MnMo (space group Cmmm, no. 65), (010) surface plane, film thickness 8.5 Å by WC (remark: doubtful) => density of states within about 0.2 eV of the Fermi level 1.106 states/eV per atom, spin polarisation near the Fermi level 22.52 %, largest spin moment on one atom 2.433 μB
4H-gold, (0001) surface plane, film thickness 16.7 Å by GGA-PBE => density of states within about 0.2 eV of the Fermi level 0.323 states/eV per atom
CaGe$_2$Zn$_2$ (space group P4/nmm, no. 129), (100) surface plane, film thickness 6.3 Å by LDA => density of states within about 0.2 eV of the Fermi level 0.427 states/eV per atom
Ge$_3$PbSi$_2$ (space group P3m1, no. 156), (11$\bar{2}$0) surface plane, film thickness 6.2 Å by GGA-PBE => density of states within about 0.2 eV of the Fermi level 0.376 states/eV per atom
GeSiTi (space group C2/c, no. 15), (001) surface plane, film thickness 6.5 Å by LDA => density of states within about 0.2 eV of the Fermi level 0.981 states/eV per atom
GaZr$_2$ (space group I4/mcm, no. 140), (100) surface plane, film thickness 13.2 Å by optB88-vdW => density of states within about 0.2 eV of the Fermi level 0.945 states/eV per atom
CoNiSi2 (space group Pmm2) by GGA-PBEsol => density of states within about 0.2 eV of the Fermi level 0.400 states/eV per atom, mean Fermi velocity 3.709 10⁵ m/s, spin polarisation near the Fermi level -19.44 %, largest spin moment on one atom 0.273 μB
Be$_2$CaGe$_2$ (space group P4/nmm, no. 129) by PBE+D3 => density of states within about 0.2 eV of the Fermi level 0.165 states/eV per atom